Calculated properties

2H-MoS2 (P63/mmc) substitutionally doped with tantalum to 7.7×10²⁰ cm⁻³ (4.17% of the molybdenum sites), neutral dopants periodically arranged in the layered bulk, cell fixed to the undoped r2SCAN+rVV10 one, spin-orbit interaction omitted / LAK on r²SCAN+rVV10 geometries (remark: not checked against measurements) / band velocity at E_F normalised to the undoped value after correction for band folding by the dopant array 0.95 / spectral weight of the unfolded band at the Fermi surface 86 % / fraction of the band's weight on tantalum at the Fermi surface 4.8 % / replaced-atom character of the undoped band at the Fermi surface 2.9 %
orthorhombic TiSi in Pnma, No. 62, N at an interstitial site, in equilibrium with N2 at 1 bar, compound phases excluded / r2SCAN (remark: not checked against measurements) / log10 of the nitrogen solubility (atoms per host atom) at 100 °C -11.7 / log10 of the nitrogen solubility (atoms per host atom) at 400 °C -8.4 / log10 of the nitrogen solubility (atoms per host atom) at 800 °C -6.8
an O vacancy near the interface of monoclinic HfO2(001) on amorphous SiO2, 4.6 Å into the amorphous SiO2 from interface 2, at a site bonded to 2 Si / r2SCAN (remark: one site in one model; a metastable level in HSE06; the same calculation in HSE06 missed its lab check) / defect level (+1/0) measured from the valence band edge of monoclinic HfO2 0.46 eV
4H-SiC, complex of a B-for-Si substitution and a C vacancy defect, 4H phase, q = -1, C and Si lattice sites with 4 C–Si distances of 1.88–1.90 Å and 4 Si–C distances of 1.88–1.89 Å, respectively / r2SCAN (remark: such values missed their lab check) / initial-state C 1s ΔBE referenced to the defect-free host (1 atom, distance to defect center 2.1 Å, algebraic minimum over 2 nonequivalent sites at that distance) -0.14 eV / carbon 1s initial-state chemical shift in binding energy, referenced to the perfect lattice and averaged over the 2 atoms in the higher-valued of 2 distinct sets lying 2.1 Å from the centre of the defect -0.07 eV / initial-state C 1s core-level shift ΔE_B with respect to the perfect crystal for the atom at 3.0 Å from the defect centre -0.43 eV / initial-state C 1s ΔBE referenced to the defect-free host (1 atom, distance to defect center 3.2 Å, algebraic minimum over 2 nonequivalent sites at that distance) -0.23 eV / initial-state C 1s core-level binding energy shift relative to the pristine crystal for an atom 3.2 Å from the defect center (higher value of 2 inequivalent site types at that distance) -0.02 eV / initial-state C 1s core-level shift ΔE_B with respect to the perfect crystal for the atom at 3.3 Å from the defect centre -0.48 eV